* vacant O site in low-density amorphous InGaZnO₄ (mass density 5.53 g/cm³), 168-atom sample no. 2, Fermi level at the conduction band minimum, against ½O2: HSE06 (remark: a learned potential made the glass; not checked against measurements) E_form (q = +2, most stable site) 2.61 eV, E_form (q = 0, most stable site) 2.76 eV